Calculated properties

1. Sn2Cu3Ag3 [Amm2, orthorhombic], under biaxial strain of +0.8% in the (001) plane: PBEsol cell parameter a 4.492 Å, b lattice parameter 5.837 Å, c-axis lattice parameter 9.938 Å, density ρ 9.580 g/cm3, mean NN distance 2.718 Å, shortest center-to-vertex distance in the Ag coordination polyhedron 2.732 Å
2. monoclinic BiBaO3 [C2/m, monoclinic], under biaxial strain of +1.2% in the (010) plane: r2SCAN cell parameter a 10.78 Å, b lattice parameter 6.097 Å, c-axis lattice parameter 6.288 Å, density ρ 7.768 g/cm3, mean NN distance 2.274 Å, shortest center-to-vertex distance in the O coordination polyhedron 2.135 Å [measured: BiBaO3 (perovskite, C2/m): a = 4.354 Å (pseudo-cubic cell parameter of monoclinic crystal, powder x-ray diffraction, on the paper's own axes); unstrained BiBaO3 (orthorhombic): density = 7.88 g/cm³]
3. Ga6N5P [Cm, monoclinic], under biaxial strain of +3% in the (001) plane: PBEsol cell parameter a 12.55 Å, b lattice parameter 3.389 Å, c-axis lattice parameter 7.685 Å, density ρ 5.493 g/cm3, mean NN distance 2.000 Å, shortest center-to-vertex distance in the N coordination polyhedron 1.956 Å
4. NiRuGe2 [P21, monoclinic], under biaxial strain of +0.5% in the (010) plane: PBE cell parameter a 4.778 Å, b lattice parameter 4.804 Å, c-axis lattice parameter 4.835 Å, density ρ 9.127 g/cm3, mean NN distance 2.451 Å, shortest center-to-vertex distance in the Ru coordination polyhedron 2.465 Å
5. TiPbO2S [Amm2, orthorhombic], P = 4 GPa: PBE cell parameter a 4.854 Å, b lattice parameter 5.642 Å, c-axis lattice parameter 5.693 Å, density ρ 6.798 g/cm3, mean NN distance 2.119 Å, shortest center-to-vertex distance in the Ti coordination polyhedron 1.793 Å
6. Fe16Zr6GeSi6 [Fm-3m, cubic]: PBE cell parameter a 11.48 Å
7. ordered Ge0.125Si0.875 [Cm, monoclinic]: PBEsol cell parameter a 12.80 Å, b lattice parameter 3.860 Å, c-axis lattice parameter 6.684 Å, density ρ 2.750 g/cm3, mean NN distance 2.354 Å, conventional-cell β 100.0 degrees
8. ordered Al0.25Ga0.75Te0.375Se0.375S0.25 [Pm, monoclinic], P = 6 GPa: r2SCAN+D3(BJ) cell parameter a 6.427 Å, b lattice parameter 3.728 Å, c-axis lattice parameter 15.21 Å, density ρ 5.267 g/cm3, mean NN distance 2.401 Å, shortest center-to-vertex distance in the Se coordination polyhedron 2.412 Å